InGaZnO$_4$ (amorphous, low density, 5.24 g/cm³), O atom (neighbours In at 1.97 Å (which has 4 O), Zn at 2.01 Å (4 O), In at 2.07 Å (5 O)), melt-quench model no. 7, without defects, 1 eV smearing, energy calibration from the experimental ZnO peak position / r²SCAN with a full core hole (remark: such values missed their lab check; a learned potential made the glass) / O K-edge XANES onset energy at σ = 0.25 Mb: 530.78 eV / normalized first moment of the O K-edge XAS spectrum over 528–548 eV: 538.64 eV / energy of the 1st of 3 peaks in the oxygen K-edge X-ray absorption spectrum: 532.4 eV / position of the 2nd of 3 oxygen K-edge absorption peaks: 538.1 eV / O K-edge absorption peak energy (3rd of 3 peaks): 547.1 eV